Calculated properties

the reaction CH3OH* → CH2OH* + H* on Ru(0001) precovered with 11.8 F per nm², 1.02 nm² cell
functional: r²SCAN+rVV10//rev-vdW-DF2
remark: the same calculation in rev-vdW-DF2 missed its lab check on clean surfaces' barriers; the barrier may be too high, as the path starts above the reactants' lowest state
activation barrier from the adsorbed reactant: 1.65 eV
energy of the transition state less that on the clean surface, both relative to the gas: 0.41 eV

the reaction Rh(CH2CHCH2)(CO)2* → Rh(CH2CHCH2)(CO)* + CO* on Si-terminated MnP-type RhSi(011) (axes b < a < c) precovered with 20.2 Rh per nm², 1.58 nm² cell
functional: rev-vdW-DF2
remark: this method missed its lab check on clean surfaces' barriers; an adsorbed state may be short-lived; it may split as it lands; the surface itself rearranges
activation barrier from the adsorbed reactant: 0.18 eV

reaction Mo(PhEt)2* → Mo(PhEt)* + PhEt* on Mo(110) precovered with 4.6 O per nm², 1.75 nm² cell, PhEt: ethylbenzene
functional: rev-vdW-DF2
remark: this method missed its lab check on clean surfaces' barriers; the path may rise further; only an estimate, as no saddle converged
activation barrier from the adsorbed reactant: 0.93 eV

SiI3CH3(a) → SiI2CH3(a) + I(a) on the Si-terminated (110) face of Mo5Si3
functional: r²SCAN+rVV10//rev-vdW-DF2
remark: the same calculation in rev-vdW-DF2 missed its lab check; DFT didn't follow the whole path
activation barrier from the adsorbed reactant: 0.19 eV
energy of the transition state relative to the gas-phase reactant: -0.69 eV

the reaction Ir(EtCp)(chd)* → Ir(cyclo[CH2CHCHCHCHCH])(EtCp)* + H* on Ir(111) precovered with 1.2 (EtCp) per nm², 1.61 nm² cell, chd: 1,3-cyclohexadiene
functional: r²SCAN+rVV10//rev-vdW-DF2
remark: the same calculation in rev-vdW-DF2 missed its lab check on clean surfaces' barriers
activation barrier from the adsorbed reactant: 0.81 eV
energy of the transition state less that on the clean surface, both relative to the gas: 0.52 eV

the reaction PtCl2(CO)2* → PtCl(CO)2* + Cl* on Si-terminated PtSi(011) (axes b < a < c) precovered with 17.7 Pt per nm², 1.58 nm² cell
functional: RPBE//rev-vdW-DF2
remark: the surface itself rearranges; an adsorbed state may be short-lived
activation barrier from the adsorbed reactant: 0.17 eV

reaction AlH(acac)* → Al(acac)* + H* on Al/Ru-terminated RuAl(110), acac: acetylacetonate
functional: optB88-vdW//rev-vdW-DF2
remark: the same calculation in rev-vdW-DF2 missed its lab check; the top lies below the separated reactants or products
activation barrier from the adsorbed reactant: 0.13 eV

on-surface decomposition of Ti(CH3CH(CH3)O)4* to Ti(CH3CH(CH3)O)3* and CH3CH(CH3)O* on Si/Ti-terminated Ti5Si3(0001)
functional: optB88-vdW//rev-vdW-DF2
remark: the same calculation in rev-vdW-DF2 missed its lab check; the program warned about an electronic state
activation barrier from the adsorbed reactant: 0.37 eV
energy of the transition state relative to the gas-phase reactant: -3.58 eV

splitting of adsorbed SiBr2Cl into adsorbed SiBrCl and one bromine adatom on the silicon-terminated (210) face of HfSi (axis lengths b < c < a)
functional: rev-vdW-DF2
remark: this method missed its lab check
activation barrier from the adsorbed reactant: 0.06 eV

the reaction Al(C2H5)2(Cp)* → Al(C2H5)(Cp)* + C2H5* on Al/Ir-terminated IrAl(110)
functional: rev-vdW-DF2
remark: this method missed its lab check; an adsorbate's ring lies on the surface, and has nearly left its metal
activation barrier from the adsorbed reactant: 0.49 eV

surface reaction PCH3* → CH3* + P* over η2-CuAl(001) (Al/Cu termination, b < c < a setting)
functional: optB88-vdW//rev-vdW-DF2
remark: the same calculation in rev-vdW-DF2 missed its lab check
activation barrier from the adsorbed reactant: 1.11 eV

SiH2I2* ⟶ SiHI2* + H* on a 5.1 nm⁻² F-precovered, Si-terminated IrSi(011) surface (b < a < c), 1.57 nm² surface supercell
functional: rev-vdW-DF2
remark: this method missed its lab check on clean surfaces' barriers; it may split as it lands; the saddle is mainly another motion than the bond's breaking
activation barrier from the adsorbed reactant: 0.10 eV

bond scission CH3* → CH2* + H* on Al/Sc-terminated Al3Sc(111) bearing 8.6 coadsorbed CH3 per nm², 1.16 nm² surface supercell
functional: RPBE//rev-vdW-DF2
activation barrier from the adsorbed reactant: 1.17 eV
reverse activation barrier from the separately adsorbed products: 1.40 eV
energy of the transition state less that on the clean surface, both relative to the gas: 1.12 eV

CHNH2(a) → CNH2(a) + H(a) on the Al-terminated (10-11) face of Ni2Al3
functional: rev-vdW-DF2
remark: this method missed its lab check
activation barrier from the adsorbed reactant: 1.47 eV

dissociation of adsorbed WF6 into WF5* and F* on Si-terminated WSi2(112) (tetragonal phase) bearing 4.8 CH3 per nm², 1.24 nm² surface supercell
functional: RPBE//rev-vdW-DF2
remark: the layer rearranges into a higher form than its reference, and a lower one may exist; DFT didn't follow the whole path
activation barrier from the adsorbed reactant: 2.67 eV
energy of the transition state relative to the gas-phase reactant: 2.66 eV

the reaction Si3H8* → SiH3SiHSiH3* + H* on Si-terminated NiSi2(111) precovered with 15.6 Si per nm², 1.15 nm² cell
functional: rev-vdW-DF2
remark: this method missed its lab check on clean surfaces' barriers
activation barrier from the adsorbed reactant: 0.66 eV
energy of the transition state relative to the gas-phase reactant: 0.21 eV

elementary step Ni(C2H5)Cl* + * → Ni(C2H4)Cl* + H* on Ni(111)
functional: RPBE//rev-vdW-DF2
activation barrier from the adsorbed reactant: 0.78 eV

reaction NiCp(NO)* → Ni(Cp)* + NO* on Ni-terminated δ-Ni2Si(100) (axes b < a < c) precovered with 22.9 Ni per nm², 1.05 nm² surface supercell
functional: RPBE//rev-vdW-DF2
remark: the barrier may be too high, as the path starts above the reactants' lowest state; the program warned about an electronic state; only an estimate, as no saddle converged
activation barrier from the adsorbed reactant: 0.67 eV
energy of the transition state relative to the gas-phase reactant: -1.16 eV
energy of the transition state less that on the clean surface, both relative to the gas: -0.27 eV

N(CH3)2* → CH3NCH2* + H* on O-precovered, Si-terminated Mo3Si(110) (11.8 O/nm²), 1.35 nm² surface supercell
functional: optB88-vdW//rev-vdW-DF2
remark: the same calculation in rev-vdW-DF2 missed its lab check on clean surfaces' barriers; the surface itself rearranges; the layer has a lower arrangement that the search missed
activation barrier from the adsorbed reactant: 1.01 eV

CH3CH(CH3)N* → CH3C(CH3)N* + H*, Al/Cu-terminated θ-CuAl2(101)
functional: optB88-vdW//rev-vdW-DF2
remark: the same calculation in rev-vdW-DF2 missed its lab check
activation barrier from the adsorbed reactant: 1.39 eV

Me-amd* + BH2* formation from BH2N(C(CH3)(NCH3))(CH3)* on a (0001)-oriented Co surface, Me-amd: N,N'-dimethylacetamidinate
functional: rev-vdW-DF2
remark: this method missed its lab check; a lower, chelated state may have been missed
activation barrier from the adsorbed reactant: 0.86 eV

Rh(CH2CHCH2)(CO)2* dissociation to Rh(CH2CHCH)(CO)2* + H* on the Al/Rh termination of RhAl(110), H-precovered at 7.9 nm⁻², 1.01 nm² surface supercell
functional: r²SCAN+rVV10//rev-vdW-DF2
remark: the same calculation in rev-vdW-DF2 missed its lab check on clean surfaces' barriers
activation barrier from the adsorbed reactant: 1.82 eV
energy of the transition state relative to the gas-phase reactant: -0.76 eV
energy of the transition state less that on the clean surface, both relative to the gas: 1.47 eV

dissociation of adsorbed MoOCl4 into MoOCl3* and Cl* on Si-terminated MoSi2(112) (tetragonal phase) bearing 3.2 N(CH3)2 per nm², 1.24 nm² surface supercell
functional: optB88-vdW//rev-vdW-DF2
remark: the same calculation in rev-vdW-DF2 missed its lab check on clean surfaces' barriers; the barrier may be too high, as the path starts above the reactants' lowest state; the surface itself rearranges
activation barrier from the adsorbed reactant: 0.36 eV
energy of the transition state relative to the gas-phase reactant: -2.42 eV
energy of the transition state less that on the clean surface, both relative to the gas: 0.36 eV

Rh(hfac)(CO)2(ads) → Rh(CF3C(O)CC(CF3)O)(CO)2(ads) + H(ads) on Rh(111) bearing 2.5 CH3 per square nanometre, 1.57 nm² cell, hfac: hexafluoroacetylacetonate
functional: r²SCAN+rVV10//rev-vdW-DF2
remark: the same calculation in rev-vdW-DF2 missed its lab check on clean surfaces' barriers; the search may have missed a lower arrangement of the layer; the slab's lower magnetic state isn't used
activation barrier from the adsorbed reactant: 1.72 eV
energy of the transition state relative to the gas-phase reactant: -2.54 eV
energy of the transition state less that on the clean surface, both relative to the gas: 0.23 eV